We ran ωB97M-V//r2SCAN+rVV10 on the reaction Y-O-H* + Hf(NMe2)4 → Y-O-Hf(NMe2)3* + HNMe2 (next cycle's ligand exchange; following O-H* + YCp3 → O-Y(C5H5)2* + CpH and then O-Y(C5H5)2* + H2O → O-Y(C5H5)(OH)* + CpH and then O-Y(C5H5)(OH)* + H2O → O-Y(OH)2* + CpH; the grafted Y is bonded to three O and one OH of the surface) on α-cristobalite SiO2(101) with 4.9 single silanols per nm² (1.63 nm² cell) (remark: r2SCAN+rVV10 missed its lab check on barriers; a barrierless path may exist; a lower path may exist; a surface group had already gained or lost an atom, unlike in the equation; the reference surface relaxed to a lower form; the starting fragment isn't quite the equation's) and found that its activation barrier (from the adsorbed state) is 0.35 eV, its transition-state energy (relative to the separated reactants) is -1.49 eV and its reverse barrier (from the adsorbed products) is 1.03 eV.

When an O atom (bonded to 2 In and 1 Ga; 3.64 Å from the defect) at interstitial H (charge -1; as H on metal; nearest metals In at 1.9 Å, In at 2.0 Å, In at 3.2 Å, In at 3.4 Å and In at 3.5 Å) in amorphous In-Ga oxide (In:Ga = 3:1) is calculated with HSE06 on r2SCAN geometries (remark: such values missed their lab check; a learned potential made the glass; usually not the lowest form at this charge), the quadrupole coupling C_Q of ¹⁷O is 5.80 MHz.

When an O atom (neighbours Ga at 1.85 Å (which has 4 O), In at 2.15 Å (6 O), In at 2.37 Å (4 O), In at 2.44 Å (4 O); 3.06 Å from the defect) at an O vacancy (charge 0; the missing O was bonded to 2 In and 1 Zn; nearest metals In at 1.7 Å, In at 2.0 Å, Zn at 2.6 Å, Ga at 3.4 Å and Ga at 3.7 Å) in amorphous InGaZnO4 is calculated with r2SCAN with half a core hole (remark: such values missed their lab check; a learned potential made the glass), the shift of the onset of the O K-edge absorption (relative to the same atom without the defect) is -0.83 eV and the shift of the centroid of the O K-edge absorption (relative to the same atom without the defect) is -0.06 eV.

When the reaction C4H7O2* + H2 → nPrCOOH + H* at a full inhibitor layer of butanoic acid (bound by nPrCOOH + NH2* → C4H7O2* + NH3; 4.3 per nm²) on amorphous Si3N4 surface with 4.3 NH2 nm⁻² and 4.3 NH nm⁻² (at a gas pressure of 10 Pa, in a 1.16 nm² simulation cell) is calculated with transition-state theory on ωB97M-V//r2SCAN+rVV10 (remark: r2SCAN+rVV10 missed its lab check on layers' densities and losses; its edge-sharing tetrahedra may be unusually reactive; one patch of a glass that a learned potential made; the loss may only thin the layer; the slab has a lower form), the log10 of the net rate per site in s⁻¹, ignoring competing reactions (150 °C) is -22.7, the log10 of the net rate per site in s⁻¹, ignoring competing reactions (250 °C) is -18.0, the log10 of the net rate per site in s⁻¹, ignoring competing reactions (350 °C) is -14.7 and the log10 of the net rate per site in s⁻¹, ignoring competing reactions (450 °C) is -12.4.

We ran DFT (r2SCAN) on vacancy-compensated Pb-doped Pca2₁ HfO2, Pb on 9.38% of cation sites and vacancies on 4.69% of O sites (fully relaxed, single Hf29Pb3O61 SQS) (remark: not checked against measurements) and found that its Hill bulk modulus is 160 GPa and its Hill shear modulus is 89 GPa.

When CH2NH2 adsorbed on Rh(111) is calculated with rev-vdW-DF2, the shortest bond from adsorbate C to surface Rh is 2.08 Å, the shortest bond from adsorbate N to surface Rh is 2.11 Å, the C-H bond length within the adsorbate is 1.10 Å, the C-N bond length within the adsorbate is 1.48 Å and the N-H bond length within the adsorbate is 1.02 Å.

When H interstitial in an amorphous Ga-Zn mixed oxide (Ga:Zn = 2:1 by moles of metal) (168-atom cell, configuration 4) is calculated with HSE06 (relaxed in HSE06) + transition-state theory with r2SCAN prefactors (remark: a learned potential made the glass; the activation energy is too high, to judge by measurements), the log10 of the defect's diffusivity in cm²/s (at 100 °C, Fermi level at the conduction band minimum, with trapping at charge -1) is -19.6, the log10 of the defect's diffusivity in cm²/s (at 200 °C, Fermi level at the conduction band minimum, with trapping at charge -1) is -15.5, the log10 of the defect's diffusivity in cm²/s (at 300 °C, Fermi level at the conduction band minimum, with trapping at charge -1) is -12.9 and the log10 of the defect's diffusivity in cm²/s (at 400 °C, Fermi level at the conduction band minimum, with trapping at charge -1) is -11.1.

We ran scalar-relativistic ωB97M-V on an isolated neutral Cl–K atom pair (lowest electronic state found, relative to the separated-atom limit) (remark: not checked against measurements) and found that its interaction energy (0.15 Å apart) is 11264.2 eV, its interaction energy (0.2 Å apart) is 6469.7 eV, its interaction energy (0.25 Å apart) is 4126.4 eV, its interaction energy (0.3 Å apart) is 2843.3 eV, its interaction energy (0.35 Å apart) is 1961.6 eV and its interaction energy (0.4 Å apart) is 1391.5 eV.